Calculations on Ca2ZnN (space group Cmcm) with PBEsol yield a ρ_calc of 3.35 g cm⁻³, an energy relative to the most stable decomposition products of 63 meV per atom and a Fermi-level density of states of 0.40 per eV per atom.
With r2SCAN, we obtain for W2Mn3Si (space group P6_3/mmc) a ρ_calc of 12.23 g cm⁻³, an energy relative to the most stable decomposition products of 49 meV per atom, an E_coh of 5.19 eV per atom and a Fermi-level density of states of 0.45 per eV per atom.
Calculations on CuBSeS (space group I212121) with r2SCAN yield a ρ_calc of 4.99 g cm⁻³, an energy relative to the most stable decomposition products of 37 meV per atom and an E_coh of 4.20 eV per atom.
Calculations on Ge3Se4 (space group P212121) with r2SCAN+rVV10 yield a ρ_calc of 4.89 g cm⁻³, an energy relative to the most stable decomposition products of 85 meV per atom and an E_coh of 3.47 eV per atom.
Calculations on Nb3S4 (space group P6_3/m) with r2SCAN yield a ρ_calc of 4.95 g cm⁻³, an energy relative to the most stable decomposition products of -21 meV per atom, an E_coh of 5.75 eV per atom and a Fermi-level density of states of 0.48 per eV per atom.
Calculations on Sc4PdZn3 (space group P4/mmm) with r2SCAN yield a ρ_calc of 5.46 g cm⁻³, an energy relative to the most stable decomposition products of 0 meV per atom, an E_coh of 3.61 eV per atom and a Fermi-level density of states of 0.70 per eV per atom.
Calculations on Cr6O11 (space group P-1) with r2SCAN+U yield a ρ_calc of 4.94 g cm⁻³, an energy relative to the most stable decomposition products of 12 meV per atom and a Fermi-level density of states of 0.28 per eV per atom.
With r2SCAN, we obtain for VNi15Sn4 (space group P4/mmm) a ρ_calc of 9.57 g cm⁻³, an energy relative to the most stable decomposition products of 4 meV per atom, an E_coh of 4.52 eV per atom and a Fermi-level density of states of 0.24 per eV per atom.
Calculations on Bi2OSe2 (space group P4/nmm) with vdW-DF3-opt2 yield a ρ_calc of 8.13 g cm⁻³ and an energy relative to the most stable decomposition products of 36 meV per atom.
With r2SCAN, we obtain for Mn2RuGe (space group F-43m) a ρ_calc of 8.71 g cm⁻³, an energy relative to the most stable decomposition products of 35 meV per atom, an E_coh of 4.38 eV per atom and a Fermi-level density of states of 0.64 per eV per atom.
Calculations on GaSiAs (space group Imm2) with r2SCAN+rVV10 yield a ρ_calc of 4.41 g cm⁻³, an energy relative to the most stable decomposition products of 58 meV per atom and an E_coh of 3.87 eV per atom.
Calculations on olivine-type CaMgGeO4 with r2SCAN yield a ρ_calc of 3.73 g cm⁻³, an energy relative to the most stable decomposition products of 0 meV per atom and an E_coh of 5.40 eV per atom.